Computed values

| Crystal | Space group | Functional | D_calc [g/cm³] | Mean distance to the closest neighbouring atom [Å] | Unit-cell parameter a [Å] | Unit cell dimension b [Å] | c [Å] | Mean bond length between the Ag site and its 6 nearest neighbours [Å] |
|---|---|---|---|---|---|---|---|---|
| PdAgSn₆ | #2 | PBEsol | 8.052 | 2.749 | 4.438 | 6.520 | 6.859 | 2.888 |